Simulation summary

1. PtPdTe3S (P3m1), sheet, 2 layers: r2SCAN+D3(BJ) mean nearest-neighbor separation 2.621 Å, out-of-plane distance between the outermost atoms 17.97 Å, average interlayer spacing 10.08 Å
2. In$_{8}$Mg, (001)-oriented film, thickness ≈ 10 Å, Ga substituted for the outermost In: PBEsol mean nearest-neighbor separation 3.019 Å, out-of-plane distance between the outermost atoms 7.034 Å, first-neighbor distance from a substitutional site to the film's host atoms 3.107 Å
3. MgRhZn (I4/mmm), (001) surface, 13.6 Å film: r2SCAN mean nearest-neighbor separation 2.591 Å, slab thickness between the outermost nuclei 11.69 Å, minimum interatomic distance 2.525 Å
4. Na3LaCl6 (R-3), (11-20) surface, 3.5 Å film: HSE06 mean nearest-neighbor separation 2.704 Å, slab thickness between the outermost nuclei 4.297 Å, minimum interatomic distance 2.685 Å